Simulation summary

Ge4SeS3 in P-1, Rh on Ge's site; the study of a defect in HSE06 (with r²SCAN+rVV10's lattice and size correction); donor level below the CBM (HSE06): 1.26 eV; defect acceptor ionization energy EA − EV calculated with HSE06: 0.87 eV; deepest defect level from the nearest band edge (HSE06): 0.77 eV
MoSeS in P-3m1, #164, I substitutional on S (I_S); the study of a defect in HSE06 (with r²SCAN+rVV10's lattice and size correction); donor level below the CBM (HSE06): 0.45 eV; deepest defect level from the nearest band edge (HSE06): 0.45 eV
Zn3TeSe2 in Cc, #9, C at an interstitial site (C_i); the study of a defect in HSE06 (with r²SCAN+rVV10's lattice and size correction); donor level below the CBM (HSE06): 1.61 eV; defect acceptor ionization energy EA − EV calculated with HSE06: 1.66 eV; deepest defect level from the nearest band edge (HSE06): 0.66 eV
ordered MgTe0.5Se0.5 in R3m, #160, Ag substitutional on Mg (Ag_Mg); the study of a defect in HSE06 (with r²SCAN+rVV10's lattice and size correction); donor level below the CBM (HSE06): 2.62 eV; defect acceptor ionization energy EA − EV calculated with HSE06: 0.74 eV; deepest defect level from the nearest band edge (HSE06): 0.74 eV
La2WO6 in Pmn21, Zr on La's site; the study of a defect in HSE06 (with r²SCAN's lattice and size correction); donor level below the CBM (HSE06): 0.79 eV; deepest defect level from the nearest band edge (HSE06): 0.98 eV
Cd2SnSiP4 in I-4, #82, B substitutional on P (B_P); the study of a defect in HSE06 (with r²SCAN's lattice and size correction); donor level below the CBM (HSE06): 1.50 eV; defect acceptor ionization energy EA − EV calculated with HSE06: 0.68 eV; deepest defect level from the nearest band edge (HSE06): 0.69 eV
ZrTi2O6 in P1, #1, S at an interstitial site (S_i); the study of a defect in HSE06 (with r²SCAN's lattice and size correction); donor level below the CBM (HSE06): 1.46 eV; defect acceptor ionization energy EA − EV calculated with HSE06: 3.55 eV; deepest defect level from the nearest band edge (HSE06): 1.78 eV
ceria (CeO2), F at an interstitial site (F_i); the study of a defect in HSE06 (with r²SCAN's lattice and size correction); donor level below the CBM (HSE06): 1.89 eV; defect acceptor ionization energy EA − EV calculated with HSE06: 1.62 eV; deepest defect level from the nearest band edge (HSE06): 1.62 eV
La2SnO5 in Pnma, Sb on Sn's site; the study of a defect in HSE06 (in r²SCAN's lattice); donor level below the CBM (HSE06): 0.94 eV; deepest defect level from the nearest band edge (HSE06): 0.94 eV
Bi2MoO6 in Aea2, #41, Sn substitutional on Bi (Sn_Bi); the study of a defect in HSE06 (with r²SCAN's lattice and size correction); donor level below the CBM (HSE06): 1.04 eV; defect acceptor ionization energy EA − EV calculated with HSE06: 2.36 eV; deepest defect level from the nearest band edge (HSE06): 1.04 eV
BiIn3S4 in Cc, #9, Br substitutional on S (Br_S); a hydrogen-like model (on r²SCAN+rVV10's band mass) (remark: a hydrogen-like estimate); donor level below the CBM (HSE06): 0.01 eV; deepest defect level from the nearest band edge (HSE06): 0.01 eV
tetradymite (Bi14Te13S8) in R-3, W on Bi's site; the study of a defect in HSE06 (with r²SCAN+rVV10's lattice and size correction); donor level below the CBM (HSE06): 0.21 eV; deepest defect level from the nearest band edge (HSE06): 0.38 eV
tetracalcium phosphate (Ca4O(PO4)2), S substitutional on P (S_P); the study of a defect in HSE06 (with r²SCAN's lattice and size correction); donor level below the CBM (HSE06): 2.27 eV; defect acceptor ionization energy EA − EV calculated with HSE06: 3.96 eV; deepest defect level from the nearest band edge (HSE06): 2.27 eV
monoclinic Ga2O3, Ge substitutional on Ga (Ge_Ga); a hydrogen-like model (on r²SCAN's band mass) (remark: a hydrogen-like estimate); donor level below the CBM (HSE06): 0.03 eV; deepest defect level from the nearest band edge (HSE06): 0.03 eV
CsNa2AuS2 in Pnnm, In on Na's site; the study of a defect in HSE06 (with r²SCAN+rVV10's lattice and size correction); donor level below the CBM (HSE06): 1.75 eV; defect acceptor ionization energy EA − EV calculated with HSE06: 2.98 eV; deepest defect level from the nearest band edge (HSE06): 1.43 eV
WO3 in P2_1/c, #14, Cl at an interstitial site (Cl_i); the study of a defect in HSE06 (with r²SCAN's lattice and size correction); donor level below the CBM (HSE06): 0.53 eV; defect acceptor ionization energy EA − EV calculated with HSE06: 2.55 eV; deepest defect level from the nearest band edge (HSE06): 1.40 eV